formula & space group & functional & result \\
\hline
As6 Cd1 Ge3 Zn2 & C2 & optPBE-vdW & DOS near E$_F$ (about ±0.4 eV) 0.173 states/eV per atom \\
Ca2 Co1 Ni1 P4 Pd2 & C222 & r²SCAN & DOS near E$_F$ (about ±0.4 eV) 0.446 states/eV per atom; spin polarization P close to the Fermi level -17.12 %; highest zone-center phonon frequency of the computed cell 383.9 cm^-1; maximum spin magnetic moment on a single atom 1.391 μB; mixing enthalpy with respect to I$\bar{4}$m2 CaPdNiP$_2$ and I$\bar{4}$m2 CaPdCoP$_2$ 4.518 meV atom⁻¹ \\
intermetallic Nb$_{10}$CoRh & C2/m & rVV10 & DOS near E$_F$ (about ±0.4 eV) 0.918 states/eV per atom \\
BaMgN$_4$ (barium magnesium nitride) & C2 & TPSS & DOS near E$_F$ (about ±0.4 eV) 0.521 states/eV per atom \\